DFT results

FePt4Pd4 in I4/mmm by vdW-DF-cx → electronic density of states near the Fermi level (within about 0.2 eV) 1.083 states/eV per atom, spin polarisation near the Fermi level -9.26 %, largest local magnetic moment (spin contribution) 3.239 μ_B
B4Co2FeNi in Pm, no. 6, substitutional Al on the B site (AlB) (site 3 of 4), 1 out of 16 by AM05 (remark: doubtful: it includes the strain energy of another functional's geometry) → ΔE_sub 2.40 eV
Mo2N4NbTi in P-6m2, no. 187 by PBEsol → softest optical mode frequency at q = 0 (negative if unstable) 137.9 cm⁻¹
CmCl3(0001) in P63/m, no. 176, t_film = 8.2 Å by HISS → calculated band-gap energy 6.16 eV